{"compound": "zircon-type HfSiO4", "system": "copper dopant on a hafnium site, charge state -1, spin S = 1, roughly C2v local symmetry", "method": "DD-PBE0 on HSE06 geometries", "spin population summed over all Cu atoms [electrons]": 1.11, "spin population summed over all Hf atoms [electrons]": 0.00, "spin population summed over all O atoms [electrons]": 0.88, "spin population summed over all Si atoms [electrons]": 0.01}